Relaxed structures from a DFT study of interstitial N at the threading edge (a-type) dislocation in SiC (P63mc)

They can include metastable forms and reference structures, such as a clean host or a free molecule. Learned potentials proposed many of the starting structures, and made any amorphous part.

The defect in the perfect supercell (C240NSi240, charge -1), relaxed in r2SCAN:
481
Lattice="15.3883 -15.992 0 15.3883 15.992 0 0 0 10.0766" pbc="T T T"
Si 17.071 -13.186 0.041
Si 15.402 -10.677 0
Si 18.515 -10.591 0.015
Si 13.853 -8.005 0.001
Si 16.928 -7.993 0.004
Si 20.021 -7.969 0.004
Si 6.153 -5.324 0
Si 9.235 -5.334 0.001
Si 12.312 -5.336 0.001
Si 15.387 -5.333 0.002
Si 18.463 -5.328 0.001
Si 21.543 -5.322 -0.001
Si 7.701 -2.668 0.004
Si 10.778 -2.67 0.002
Si 13.851 -2.668 0.001
Si 16.924 -2.665 0
Si 4.612 -2.647 0
Si 6.245 0.004 0.015
Si 9.27 -0.001 0.005
Si 12.325 -0.001 0.002
Si 15.392 0 0
Si 3.274 0.053 0.041
Si 4.667 2.692 0.007
Si 7.721 2.669 0.005
Si 10.786 2.666 0.002
Si 13.856 2.666 -0.001
Si 6.173 5.346 0.005
Si 9.241 5.331 0.002
Si 7.697 8.001 0
C 30.769 -0.005 1.836
C 13.847 -13.334 1.871
C 16.947 -13.289 1.919
C 12.313 -10.667 1.885
C 15.393 -10.66 1.891
C 18.479 -10.637 1.905
C 7.694 -7.996 1.887
C 10.774 -8 1.888
C 13.851 -7.999 1.89
C 16.928 -7.992 1.894
C 20.009 -7.984 1.894
C 6.157 -5.33 1.889
C 9.236 -5.334 1.89
C 12.312 -5.334 1.89
C 15.387 -5.331 1.89
C 18.463 -5.328 1.89
C 21.54 -5.326 1.888
C 24.612 -5.335 1.884
C 4.622 -2.663 1.891
C 7.703 -2.668 1.894
C 10.778 -2.669 1.892
C 13.851 -2.667 1.89
C 16.924 -2.665 1.889
C 19.998 -2.664 1.887
C 23.07 -2.665 1.883
C 26.141 -2.674 1.878
C 3.122 -0.003 1.919
C 6.187 -0.003 1.905
C 9.252 -0.003 1.895
C 12.32 -0.002 1.891
C 15.39 0 1.889
C 18.462 0.002 1.887
C 21.533 0.001 1.884
C 24.603 -0.003 1.88
C 27.668 -0.009 1.869
C 4.635 2.674 1.898
C 7.708 2.666 1.895
C 10.781 2.665 1.891
C 13.854 2.666 1.888
C 16.928 2.667 1.887
C 20.002 2.668 1.885
C 23.078 2.666 1.883
C 26.155 2.661 1.879
C 6.163 5.337 1.895
C 9.237 5.33 1.891
C 12.313 5.33 1.888
C 15.39 5.332 1.886
C 18.465 5.334 1.886
C 21.542 5.333 1.885
C 24.621 5.329 1.885
C 7.694 7.997 1.889
C 10.768 7.991 1.886
C 13.847 7.995 1.884
C 16.926 7.999 1.884
C 20.004 8 1.886
C 12.298 10.651 1.881
C 15.382 10.662 1.879
C 18.463 10.666 1.885
C 13.825 13.307 1.87
C 16.921 13.329 1.87
Si 15.399 -14.209 2.482
Si 13.856 -11.559 2.513
Si 16.938 -11.53 2.543
Si 9.234 -8.887 2.517
Si 12.313 -8.892 2.518
Si 15.39 -8.888 2.523
Si 18.472 -8.873 2.533
Si 21.544 -8.882 2.524
Si 7.694 -6.219 2.519
Si 10.773 -6.224 2.52
Si 13.85 -6.224 2.521
Si 16.926 -6.219 2.523
Si 20.004 -6.214 2.523
Si 23.076 -6.22 2.519
Si 6.157 -3.552 2.522
Si 9.237 -3.557 2.523
Si 12.313 -3.558 2.522
Si 15.388 -3.556 2.521
Si 18.462 -3.553 2.52
Si 21.536 -3.552 2.518
Si 24.608 -3.558 2.514
Si 1.551 -0.883 2.482
Si 4.641 -0.891 2.543
Si 7.711 -0.891 2.533
Si 10.782 -0.892 2.525
Si 13.854 -0.89 2.521
Si 16.926 -0.889 2.52
Si 19.998 -0.888 2.518
Si 23.07 -0.889 2.515
Si 26.141 -0.896 2.511
Si 29.213 -0.902 2.487
Si 3.092 1.784 2.529
Si 6.167 1.776 2.531
Si 9.242 1.775 2.525
Si 12.316 1.776 2.521
Si 15.39 1.777 2.519
Si 18.465 1.778 2.517
Si 21.54 1.778 2.515
Si 24.617 1.774 2.511
Si 27.697 1.768 2.505
Si 4.623 4.448 2.53
Si 7.698 4.442 2.525
Si 10.775 4.441 2.521
Si 13.851 4.443 2.518
Si 16.928 4.445 2.517
Si 20.004 4.445 2.516
Si 23.082 4.442 2.515
Si 26.162 4.437 2.514
Si 9.23 7.105 2.52
Si 12.309 7.107 2.517
Si 15.388 7.111 2.516
Si 18.465 7.112 2.516
Si 21.543 7.11 2.517
Si 10.762 9.767 2.515
Si 13.844 9.774 2.512
Si 16.924 9.779 2.513
Si 20.002 9.779 2.517
Si 12.292 12.429 2.511
Si 15.38 12.443 2.505
Si 18.463 12.448 2.513
C 15.388 -14.221 4.378
C 13.853 -11.556 4.411
C 16.933 -11.537 4.427
C 9.233 -8.886 4.412
C 12.312 -8.889 4.413
C 15.389 -8.886 4.418
C 18.468 -8.877 4.424
C 21.542 -8.884 4.418
C 7.695 -6.219 4.414
C 10.773 -6.223 4.415
C 13.85 -6.222 4.416
C 16.925 -6.219 4.417
C 20.001 -6.215 4.416
C 23.074 -6.221 4.413
C 6.158 -3.553 4.418
C 9.238 -3.557 4.417
C 12.313 -3.558 4.416
C 15.388 -3.556 4.415
C 18.461 -3.553 4.414
C 21.534 -3.554 4.412
C 24.605 -3.56 4.407
C 1.534 -0.886 4.378
C 4.633 -0.891 4.427
C 7.707 -0.891 4.424
C 10.781 -0.892 4.418
C 13.853 -0.891 4.415
C 16.926 -0.889 4.414
C 19.998 -0.888 4.412
C 23.069 -0.891 4.408
C 26.138 -0.897 4.401
C 29.206 -0.906 4.361
C 3.084 1.779 4.421
C 6.161 1.776 4.426
C 9.239 1.775 4.42
C 12.315 1.775 4.416
C 15.39 1.777 4.414
C 18.464 1.778 4.412
C 21.539 1.777 4.41
C 24.615 1.774 4.407
C 27.695 1.77 4.401
C 4.62 4.443 4.425
C 7.696 4.441 4.42
C 10.774 4.441 4.416
C 13.851 4.442 4.413
C 16.927 4.444 4.412
C 20.003 4.444 4.411
C 23.081 4.442 4.41
C 26.159 4.438 4.409
C 9.229 7.104 4.415
C 12.308 7.107 4.412
C 15.387 7.109 4.41
C 18.465 7.111 4.411
C 21.542 7.109 4.412
C 10.761 9.766 4.409
C 13.843 9.772 4.407
C 16.924 9.777 4.409
C 20.003 9.777 4.412
C 12.29 12.427 4.402
C 15.38 12.44 4.401
C 18.464 12.445 4.41
Si 13.857 -13.34 5.028
Si 16.923 -13.329 5.035
Si 12.315 -10.67 5.035
Si 15.392 -10.666 5.048
Si 7.695 -7.996 5.036
Si 10.774 -8.001 5.037
Si 13.851 -8.002 5.04
Si 16.927 -7.997 5.044
Si 20.004 -7.993 5.043
Si 6.155 -5.328 5.039
Si 9.235 -5.333 5.039
Si 12.312 -5.335 5.04
Si 15.387 -5.334 5.04
Si 18.462 -5.331 5.04
Si 21.538 -5.33 5.038
Si 24.611 -5.335 5.034
Si 4.617 -2.661 5.048
Si 7.698 -2.666 5.044
Si 10.775 -2.668 5.041
Si 13.85 -2.668 5.04
Si 16.924 -2.666 5.038
Si 19.998 -2.665 5.037
Si 23.072 -2.667 5.033
Si 26.145 -2.672 5.028
Si 3.076 -0.004 5.035
Si 9.241 -0.003 5.045
Si 12.316 -0.002 5.04
Si 15.389 0 5.038
Si 18.462 0.001 5.036
Si 21.536 0 5.034
Si 24.609 -0.004 5.029
Si 27.684 -0.012 5.017
Si 30.747 -0.017 4.98
Si 7.697 2.663 5.046
Si 10.775 2.664 5.041
Si 13.851 2.666 5.038
Si 16.927 2.667 5.036
Si 20.003 2.667 5.035
Si 23.081 2.665 5.032
Si 26.16 2.659 5.03
Si 6.155 5.329 5.046
Si 9.232 5.328 5.04
Si 12.311 5.331 5.037
Si 15.389 5.333 5.035
Si 18.466 5.334 5.035
Si 21.543 5.333 5.035
Si 24.623 5.328 5.034
Si 7.69 7.994 5.039
Si 10.766 7.992 5.035
Si 13.847 7.998 5.034
Si 16.926 8.002 5.034
Si 20.004 8.001 5.035
Si 12.299 10.656 5.03
Si 15.383 10.667 5.03
Si 18.463 10.67 5.034
Si 13.831 13.322 5.017
Si 16.92 13.34 5.028
Si 18.469 -10.658 5.054
Si 6.163 -0.001 5.054
Si 4.615 2.662 5.056
C 30.718 -0.034 6.811
C 13.848 -13.338 6.921
C 16.919 -13.326 6.912
C 12.312 -10.668 6.924
C 15.39 -10.668 6.936
C 18.474 -10.659 6.935
C 7.694 -7.996 6.925
C 10.773 -8 6.926
C 13.85 -8.001 6.929
C 16.927 -7.996 6.932
C 20.007 -7.99 6.93
C 6.154 -5.329 6.928
C 9.234 -5.333 6.928
C 12.312 -5.334 6.928
C 15.387 -5.333 6.929
C 18.462 -5.33 6.928
C 21.538 -5.329 6.925
C 24.61 -5.336 6.922
C 4.614 -2.662 6.936
C 7.698 -2.666 6.932
C 10.776 -2.668 6.93
C 13.851 -2.667 6.928
C 16.924 -2.666 6.927
C 19.997 -2.665 6.925
C 23.069 -2.667 6.921
C 26.138 -2.676 6.915
C 3.076 -0.009 6.912
C 6.165 0.003 6.936
C 9.245 -0.002 6.931
C 12.318 -0.002 6.928
C 15.39 0 6.926
C 18.461 0.001 6.925
C 21.532 0 6.921
C 24.6 -0.004 6.916
C 27.668 -0.014 6.903
C 4.62 2.665 6.945
C 7.702 2.665 6.934
C 10.778 2.664 6.929
C 13.853 2.666 6.927
C 16.927 2.667 6.925
C 20.002 2.667 6.923
C 23.077 2.665 6.921
C 26.154 2.661 6.919
C 6.16 5.332 6.934
C 9.235 5.329 6.929
C 12.313 5.33 6.926
C 15.39 5.332 6.924
C 18.466 5.333 6.924
C 21.542 5.333 6.923
C 24.62 5.329 6.923
C 7.692 7.995 6.928
C 10.767 7.99 6.923
C 13.847 7.995 6.922
C 16.926 7.999 6.922
C 20.004 7.999 6.924
C 12.295 10.649 6.916
C 15.382 10.661 6.919
C 18.463 10.666 6.923
C 13.821 13.308 6.903
C 16.917 13.331 6.921
Si 26.148 -4.449 7.549
Si 24.607 -1.78 7.549
Si 27.678 -1.787 7.54
Si 1.512 0.871 7.541
Si 26.142 0.88 7.542
Si 29.227 0.859 7.524
Si 13.832 11.54 7.543
Si 15.358 14.221 7.524
Si 12.315 -12.45 7.55
Si 15.401 -12.464 7.56
Si 18.463 -12.449 7.585
Si 10.775 -9.779 7.555
Si 13.855 -9.783 7.559
Si 16.933 -9.78 7.564
Si 20.008 -9.768 7.565
Si 9.235 -7.11 7.557
Si 12.313 -7.113 7.559
Si 15.389 -7.112 7.56
Si 18.466 -7.108 7.561
Si 21.543 -7.104 7.56
Si 4.613 -4.433 7.559
Si 7.695 -4.442 7.56
Si 10.773 -4.445 7.56
Si 13.849 -4.445 7.559
Si 16.924 -4.444 7.559
Si 20 -4.442 7.558
Si 23.075 -4.442 7.554
Si 3.064 -1.754 7.56
Si 6.156 -1.77 7.563
Si 9.237 -1.778 7.562
Si 12.313 -1.779 7.56
Si 15.387 -1.778 7.558
Si 18.461 -1.776 7.557
Si 21.534 -1.777 7.554
Si 4.608 0.888 7.585
Si 7.705 0.886 7.566
Si 10.78 0.887 7.561
Si 13.853 0.889 7.559
Si 16.926 0.89 7.557
Si 19.998 0.89 7.554
Si 23.07 0.888 7.551
Si 6.159 3.553 7.568
Si 9.238 3.552 7.562
Si 12.315 3.554 7.558
Si 15.39 3.556 7.556
Si 18.465 3.557 7.555
Si 21.541 3.556 7.554
Si 24.62 3.551 7.551
Si 7.696 6.219 7.561
Si 10.771 6.216 7.557
Si 13.85 6.22 7.555
Si 16.927 6.224 7.554
Si 20.004 6.224 7.555
Si 23.083 6.219 7.555
Si 9.229 8.881 7.556
Si 12.303 8.878 7.552
Si 15.386 8.888 7.552
Si 18.464 8.892 7.554
Si 21.543 8.888 7.556
Si 16.92 11.561 7.55
N 0.925 0.531 9.08
C 12.316 -12.448 9.444
C 10.775 -9.778 9.45
C 26.144 -4.455 9.444
C 23.077 -4.438 9.449
C 21.531 -1.775 9.449
C 24.598 -1.779 9.444
C 27.656 -1.8 9.437
C 19.994 0.892 9.449
C 23.055 0.89 9.445
C 26.098 0.886 9.436
C 29.097 0.856 9.431
C 2.127 1.226 9.436
C 18.465 3.558 9.45
C 21.539 3.557 9.448
C 24.616 3.555 9.446
C 13.853 6.218 9.45
C 16.928 6.222 9.449
C 20.004 6.223 9.45
C 23.082 6.221 9.45
C 12.3 8.865 9.447
C 15.388 8.883 9.446
C 18.465 8.891 9.449
C 13.815 11.5 9.436
C 16.923 11.56 9.444
C 15.29 14.109 9.431
C 15.427 -12.465 9.458
C 18.575 -12.306 9.47
C 13.857 -9.782 9.454
C 16.938 -9.764 9.46
C 20.044 -9.72 9.459
C 9.235 -7.111 9.452
C 12.313 -7.113 9.453
C 15.388 -7.107 9.455
C 18.468 -7.1 9.456
C 21.554 -7.088 9.454
C 4.615 -4.433 9.454
C 7.699 -4.445 9.455
C 10.775 -4.447 9.454
C 13.849 -4.444 9.454
C 16.924 -4.441 9.454
C 20 -4.438 9.452
C 6.172 -1.775 9.46
C 9.245 -1.78 9.457
C 12.316 -1.778 9.455
C 15.388 -1.776 9.453
C 18.46 -1.775 9.451
C 3.075 -1.732 9.458
C 4.789 0.913 9.47
C 7.763 0.893 9.459
C 10.8 0.889 9.455
C 13.859 0.89 9.453
C 16.926 0.891 9.451
C 6.199 3.576 9.46
C 9.254 3.557 9.456
C 12.321 3.555 9.453
C 15.392 3.556 9.451
C 7.71 6.229 9.455
C 10.776 6.214 9.452
C 9.233 8.883 9.45
C 21.543 8.888 9.451
Si 30.54 -0.137 10.046
Si 13.861 -13.361 10.058
Si 12.316 -10.673 10.072
Si 7.693 -7.994 10.074
Si 10.774 -8.002 10.075
Si 24.612 -5.335 10.072
Si 19.997 -2.664 10.075
Si 23.069 -2.665 10.071
Si 26.132 -2.679 10.065
Si 18.461 0.002 10.075
Si 21.528 0.002 10.072
Si 24.585 -0.002 10.067
Si 27.609 -0.017 10.059
Si 16.928 2.668 10.074
Si 20.002 2.668 10.073
Si 23.077 2.666 10.07
Si 26.156 2.66 10.065
Si 12.315 5.331 10.075
Si 15.391 5.333 10.074
Si 18.466 5.335 10.073
Si 21.542 5.334 10.073
Si 24.622 5.329 10.072
Si 10.767 7.987 10.074
Si 13.848 7.995 10.071
Si 16.927 8.001 10.072
Si 20.003 8.002 10.073
Si 12.29 10.635 10.068
Si 15.382 10.663 10.065
Si 18.46 10.673 10.071
Si 13.789 13.259 10.059
Si 16.904 13.354 10.058

The defect in the perfect supercell (C240NSi240, charge -1), relaxed in r2SCAN:
481
Lattice="15.3883 -15.992 0 15.3883 15.992 0 0 0 10.0766" pbc="T T T"
Si 7.7 -7.995 0.001
Si 24.467 -5.377 -0.001
Si 6.176 -5.33 0.004
Si 9.241 -5.329 0
Si 4.627 -2.664 0.003
Si 7.7 -2.663 0.001
Si 10.774 -2.662 -0.001
Si 3.08 0 0.001
Si 6.158 0.001 0
Si 9.235 0.003 0
Si 12.311 0.003 0
Si 10.772 2.669 0
Si 13.85 2.668 0.002
Si 16.929 2.665 0.001
Si 12.31 5.336 0.005
Si 15.396 5.327 0.007
Si 18.473 5.327 0.004
Si 21.546 5.334 0
Si 10.766 8.015 0.003
Si 13.871 7.986 0.015
Si 16.947 7.986 0.012
Si 20.016 7.994 0.005
Si 15.513 10.652 0.027
Si 18.515 10.66 0.01
Si 16.941 13.328 0.005
Si 12.602 10.612 0.1
C 13.85 -13.323 1.885
C 16.925 -13.329 1.887
C 12.311 -10.659 1.885
C 15.386 -10.661 1.885
C 18.46 -10.665 1.885
C 7.7 -7.995 1.89
C 10.774 -7.994 1.887
C 13.847 -7.995 1.885
C 16.921 -7.997 1.883
C 19.994 -8.002 1.881
C 24.61 -5.352 1.883
C 6.168 -5.331 1.893
C 9.239 -5.329 1.889
C 12.31 -5.329 1.887
C 15.382 -5.33 1.885
C 18.453 -5.332 1.881
C 21.523 -5.337 1.873
C 4.623 -2.666 1.892
C 7.699 -2.664 1.89
C 10.773 -2.663 1.888
C 13.848 -2.663 1.886
C 16.924 -2.665 1.884
C 20 -2.667 1.879
C 23.079 -2.67 1.867
C 26.157 -2.681 1.863
C 0 -0.002 1.889
C 3.078 -0.002 1.89
C 6.157 0 1.889
C 9.234 0.002 1.889
C 12.311 0.002 1.889
C 15.388 0.001 1.887
C 18.466 0 1.885
C 21.543 0 1.88
C 24.619 0.008 1.878
C 27.7 0.006 1.881
C 4.613 2.661 1.887
C 7.693 2.665 1.888
C 10.772 2.667 1.89
C 13.851 2.666 1.891
C 16.93 2.664 1.89
C 20.007 2.664 1.887
C 23.083 2.67 1.884
C 26.16 2.671 1.883
C 6.148 5.323 1.884
C 9.231 5.329 1.887
C 12.313 5.331 1.894
C 15.396 5.326 1.896
C 18.473 5.327 1.893
C 21.548 5.332 1.889
C 24.623 5.334 1.886
C 7.681 7.98 1.877
C 10.773 7.99 1.888
C 13.868 7.986 1.907
C 16.943 7.989 1.902
C 20.015 7.994 1.894
C 15.427 10.646 1.919
C 18.489 10.657 1.9
C 13.854 13.321 1.888
C 16.934 13.323 1.895
C 12.371 10.619 1.952
Si 15.385 -14.219 2.518
Si 13.848 -11.551 2.516
Si 16.923 -11.553 2.517
Si 9.236 -8.885 2.519
Si 12.311 -8.885 2.517
Si 15.385 -8.886 2.516
Si 18.459 -8.888 2.514
Si 21.534 -8.891 2.513
Si 7.702 -6.219 2.522
Si 10.774 -6.218 2.519
Si 13.847 -6.219 2.517
Si 16.92 -6.22 2.515
Si 19.993 -6.223 2.511
Si 23.064 -6.233 2.503
Si 6.16 -3.554 2.523
Si 9.236 -3.552 2.52
Si 12.311 -3.552 2.518
Si 15.387 -3.553 2.516
Si 18.464 -3.555 2.512
Si 21.544 -3.558 2.503
Si 24.622 -3.559 2.486
Si 1.537 -0.892 2.522
Si 4.617 -0.889 2.521
Si 7.695 -0.887 2.52
Si 10.773 -0.886 2.519
Si 13.85 -0.886 2.518
Si 16.928 -0.888 2.516
Si 20.007 -0.891 2.512
Si 23.087 -0.894 2.504
Si 26.157 -0.9 2.492
Si 29.233 -0.895 2.516
Si 3.074 1.774 2.519
Si 6.154 1.777 2.519
Si 9.233 1.779 2.52
Si 12.311 1.78 2.521
Si 15.39 1.778 2.52
Si 18.47 1.775 2.518
Si 21.548 1.774 2.514
Si 24.623 1.777 2.513
Si 27.697 1.775 2.515
Si 4.611 4.438 2.517
Si 7.691 4.443 2.517
Si 10.772 4.446 2.521
Si 13.852 4.444 2.524
Si 16.933 4.439 2.524
Si 20.011 4.439 2.521
Si 23.085 4.442 2.518
Si 26.161 4.442 2.516
Si 9.229 7.109 2.516
Si 12.316 7.11 2.527
Si 15.401 7.101 2.534
Si 18.477 7.103 2.528
Si 21.551 7.106 2.522
Si 10.784 9.766 2.509
Si 16.953 9.766 2.543
Si 20.02 9.771 2.528
Si 12.312 12.427 2.507
Si 15.392 12.432 2.527
Si 18.472 12.436 2.526
Si 13.89 9.753 2.577
C 15.385 -14.218 4.413
C 16.922 -11.553 4.411
C 13.847 -11.549 4.41
C 9.236 -8.883 4.413
C 12.31 -8.883 4.411
C 15.383 -8.886 4.41
C 18.456 -8.89 4.408
C 21.531 -8.893 4.407
C 7.701 -6.218 4.416
C 10.773 -6.218 4.413
C 13.846 -6.219 4.411
C 16.917 -6.221 4.408
C 19.987 -6.226 4.403
C 23.05 -6.236 4.381
C 6.16 -3.554 4.417
C 9.235 -3.552 4.415
C 12.31 -3.552 4.413
C 15.385 -3.553 4.411
C 18.461 -3.555 4.407
C 21.538 -3.558 4.401
C 24.615 -3.559 4.387
C 1.539 -0.892 4.417
C 4.618 -0.889 4.416
C 7.696 -0.887 4.415
C 10.773 -0.886 4.414
C 13.849 -0.886 4.413
C 16.926 -0.888 4.411
C 20.004 -0.89 4.407
C 23.081 -0.891 4.402
C 26.157 -0.884 4.389
C 29.236 -0.894 4.415
C 3.075 1.774 4.414
C 6.154 1.776 4.414
C 9.233 1.779 4.415
C 12.311 1.779 4.415
C 15.389 1.779 4.415
C 18.468 1.777 4.413
C 21.545 1.777 4.409
C 24.621 1.782 4.407
C 27.698 1.78 4.408
C 4.61 4.437 4.411
C 7.691 4.442 4.413
C 10.772 4.445 4.416
C 13.851 4.445 4.419
C 16.931 4.442 4.419
C 20.009 4.441 4.415
C 23.085 4.445 4.412
C 26.16 4.445 4.41
C 9.229 7.108 4.413
C 12.313 7.111 4.424
C 15.396 7.106 4.429
C 18.475 7.105 4.422
C 21.55 7.108 4.416
C 10.766 9.772 4.405
C 16.943 9.768 4.433
C 20.016 9.771 4.421
C 12.31 12.435 4.411
C 15.391 12.434 4.425
C 18.471 12.436 4.421
C 13.864 9.767 4.46
Si 13.846 -13.328 5.034
Si 16.922 -13.331 5.036
Si 12.31 -10.662 5.035
Si 15.384 -10.663 5.034
Si 18.459 -10.665 5.034
Si 7.699 -7.996 5.039
Si 10.773 -7.995 5.036
Si 13.847 -7.996 5.035
Si 16.921 -7.998 5.033
Si 19.994 -8 5.03
Si 23.069 -8 5.029
Si 6.163 -5.331 5.042
Si 9.237 -5.33 5.038
Si 12.31 -5.33 5.036
Si 15.383 -5.331 5.034
Si 18.456 -5.333 5.03
Si 21.528 -5.337 5.022
Si 24.588 -5.344 4.989
Si 4.618 -2.666 5.042
Si 7.696 -2.664 5.039
Si 10.773 -2.663 5.038
Si 13.849 -2.664 5.036
Si 16.926 -2.665 5.033
Si 20.005 -2.668 5.029
Si 23.085 -2.671 5.026
Si 26.156 -2.66 5.018
Si 3.075 -0.003 5.039
Si 6.155 0 5.039
Si 9.233 0.003 5.038
Si 12.311 0.003 5.038
Si 15.389 0.002 5.037
Si 18.468 -0.001 5.034
Si 21.547 -0.003 5.031
Si 24.622 -0.001 5.026
Si 27.694 -0.002 5.03
Si 4.612 2.662 5.037
Si 7.692 2.667 5.037
Si 10.772 2.669 5.039
Si 13.851 2.669 5.04
Si 16.93 2.665 5.039
Si 20.009 2.663 5.036
Si 23.085 2.666 5.034
Si 26.16 2.666 5.033
Si 6.148 5.327 5.034
Si 9.23 5.335 5.038
Si 12.311 5.336 5.043
Si 15.392 5.331 5.046
Si 18.472 5.329 5.043
Si 21.548 5.33 5.038
Si 24.623 5.331 5.036
Si 10.769 8.004 5.042
Si 20.012 7.995 5.044
Si 18.477 10.659 5.049
Si 13.843 13.318 5.05
Si 16.926 13.323 5.046
Si 15.383 15.987 5.039
Si 13.855 7.996 5.064
Si 16.936 7.994 5.052
Si 12.302 10.665 5.059
Si 15.4 10.66 5.064
C 24.547 -5.361 6.838
C 13.849 -13.323 6.922
C 16.924 -13.329 6.925
C 12.31 -10.658 6.923
C 15.385 -10.661 6.923
C 18.459 -10.666 6.922
C 7.698 -7.994 6.927
C 10.773 -7.994 6.925
C 13.846 -7.995 6.923
C 16.919 -7.998 6.921
C 19.99 -8.003 6.918
C 23.064 -8.008 6.917
C 6.164 -5.33 6.93
C 9.237 -5.329 6.927
C 12.309 -5.329 6.925
C 15.38 -5.33 6.922
C 18.449 -5.333 6.918
C 21.512 -5.339 6.907
C 4.622 -2.665 6.931
C 7.698 -2.664 6.928
C 10.773 -2.663 6.926
C 13.848 -2.663 6.925
C 16.922 -2.664 6.922
C 19.998 -2.666 6.918
C 23.077 -2.667 6.917
C 26.153 -2.641 6.891
C -0.001 -0.002 6.927
C 3.078 -0.002 6.928
C 6.157 0 6.928
C 9.234 0.002 6.927
C 12.311 0.003 6.927
C 15.387 0.002 6.925
C 18.464 0.001 6.923
C 21.542 0.001 6.919
C 24.616 0.011 6.912
C 27.696 0.006 6.913
C 4.613 2.662 6.925
C 7.693 2.665 6.926
C 10.772 2.668 6.928
C 13.85 2.668 6.929
C 16.928 2.666 6.928
C 20.006 2.666 6.925
C 23.081 2.672 6.921
C 26.159 2.672 6.92
C 6.147 5.323 6.922
C 9.23 5.331 6.927
C 12.311 5.334 6.933
C 15.39 5.332 6.935
C 18.47 5.33 6.931
C 21.546 5.333 6.927
C 24.622 5.335 6.924
C 10.766 8 6.936
C 13.848 8.001 6.95
C 16.935 7.994 6.939
C 20.012 7.996 6.932
C 15.395 10.662 6.944
C 18.479 10.66 6.934
C 13.848 13.32 6.942
C 16.932 13.324 6.935
C 12.27 10.676 6.961
Si 21.528 -7.111 7.547
Si 23.053 -4.453 7.537
Si 19.986 -4.445 7.547
Si 26.034 -4.422 7.49
Si 9.211 8.888 7.543
Si 12.31 -12.437 7.554
Si 15.386 -12.438 7.555
Si 18.462 -12.442 7.555
Si 10.772 -9.772 7.555
Si 13.848 -9.772 7.554
Si 16.922 -9.774 7.553
Si 19.997 -9.777 7.552
Si 9.236 -7.106 7.558
Si 12.31 -7.106 7.556
Si 15.384 -7.107 7.554
Si 18.456 -7.109 7.551
Si 4.627 -4.442 7.564
Si 7.7 -4.441 7.56
Si 10.774 -4.44 7.557
Si 13.846 -4.44 7.555
Si 16.918 -4.442 7.552
Si 3.079 -1.778 7.562
Si 6.158 -1.776 7.56
Si 9.235 -1.774 7.558
Si 12.311 -1.774 7.557
Si 15.387 -1.775 7.555
Si 18.464 -1.777 7.552
Si 21.543 -1.779 7.55
Si 24.619 -1.766 7.561
Si 27.693 -1.776 7.565
Si 1.535 0.885 7.558
Si 4.614 0.886 7.558
Si 7.694 0.89 7.558
Si 10.772 0.892 7.558
Si 13.85 0.892 7.558
Si 16.928 0.889 7.556
Si 20.007 0.888 7.554
Si 23.082 0.893 7.551
Si 26.159 0.891 7.55
Si 29.233 0.889 7.554
Si 6.151 3.55 7.556
Si 9.232 3.557 7.558
Si 12.311 3.559 7.561
Si 15.39 3.556 7.561
Si 18.469 3.553 7.559
Si 21.545 3.556 7.556
Si 24.621 3.556 7.554
Si 7.684 6.214 7.552
Si 10.769 6.227 7.562
Si 13.85 6.225 7.569
Si 16.932 6.219 7.566
Si 20.009 6.22 7.561
Si 23.085 6.221 7.557
Si 12.3 8.907 7.577
Si 15.396 8.888 7.574
Si 18.474 8.884 7.566
Si 21.55 8.885 7.561
Si 13.841 11.545 7.605
Si 16.939 11.547 7.571
Si 15.386 14.211 7.567
C 25.633 -4.336 9.248
C 12.313 -12.429 9.448
C 15.393 -12.429 9.449
C 18.465 -12.44 9.45
C 10.773 -9.768 9.45
C 13.849 -9.769 9.449
C 16.924 -9.771 9.448
C 19.997 -9.78 9.447
C 15.383 -7.106 9.448
C 18.453 -7.109 9.446
C 21.521 -7.119 9.442
C 22.971 -4.453 9.43
C 13.844 -4.439 9.45
C 16.908 -4.44 9.447
C 19.958 -4.441 9.44
C 15.384 -1.774 9.45
C 18.458 -1.774 9.447
C 21.535 -1.773 9.443
C 24.608 -1.708 9.444
C 27.724 -1.697 9.44
C 20.001 0.891 9.448
C 23.068 0.916 9.444
C 26.158 0.913 9.444
C 29.253 0.914 9.448
C 6.151 3.545 9.45
C 24.619 3.564 9.448
C 7.679 6.197 9.446
C 9.195 8.845 9.444
C 9.237 -7.104 9.452
C 12.31 -7.104 9.45
C 4.652 -4.44 9.457
C 7.708 -4.439 9.454
C 10.775 -4.439 9.452
C 3.091 -1.774 9.457
C 6.164 -1.774 9.454
C 9.237 -1.774 9.453
C 12.311 -1.773 9.452
C 1.544 0.892 9.452
C 4.619 0.887 9.453
C 7.697 0.889 9.453
C 10.773 0.891 9.453
C 13.849 0.891 9.453
C 16.925 0.89 9.451
C 9.234 3.555 9.452
C 12.311 3.557 9.456
C 15.391 3.552 9.456
C 18.468 3.552 9.454
C 21.539 3.564 9.45
C 10.774 6.227 9.456
C 13.858 6.213 9.463
C 16.937 6.212 9.46
C 20.009 6.22 9.456
C 23.084 6.223 9.452
C 12.332 8.891 9.474
C 15.42 8.873 9.47
C 18.484 8.882 9.461
C 21.554 8.886 9.456
C 14.064 11.54 9.485
C 17.013 11.551 9.464
C 15.407 14.223 9.458
N 11.646 11.817 9.595
Si 23.095 -2.663 10.049
Si 26.185 -2.681 10.029
Si 13.855 -13.317 10.072
Si 16.927 -13.327 10.074
Si 12.311 -10.658 10.073
Si 15.388 -10.659 10.073
Si 18.461 -10.665 10.072
Si 10.774 -7.994 10.075
Si 13.848 -7.995 10.073
Si 16.921 -7.996 10.071
Si 19.992 -8.003 10.068
Si 12.31 -5.329 10.075
Si 15.379 -5.329 10.072
Si 18.442 -5.33 10.069
Si 21.483 -5.334 10.061
Si 13.848 -2.663 10.074
Si 16.923 -2.663 10.071
Si 20 -2.664 10.065
Si 0.003 0.003 10.074
Si 15.388 0.002 10.075
Si 18.465 0.001 10.072
Si 21.544 0.002 10.066
Si 24.611 0.027 10.064
Si 27.708 0.032 10.065
Si 4.614 2.661 10.075
Si 7.694 2.667 10.075
Si 20.007 2.665 10.074
Si 23.077 2.676 10.071
Si 26.159 2.674 10.07
Si 6.146 5.32 10.072
Si 9.231 5.335 10.074
Si 24.622 5.334 10.074
Si 7.671 7.969 10.065
Si 13.854 13.329 10.07
